Simulation summary

We ran RPBE on r2SCAN geometries on Na impurity in zirconium nitride (space group Fm3̄m, no. 225) (rich limits set by the pure elements or spontaneous vacancies, ignoring other compounds) (remark: the same calculation in r2SCAN missed its lab check) and found that its equilibrium activation energy for diffusion by the Zr vacancy mechanism, relative to its most stable site (Zr-rich limit) is 5.59 eV and its activation energy for Zr-vacancy-mediated diffusion at equilibrium under N-rich conditions, referenced to the most stable site is 3.62 eV.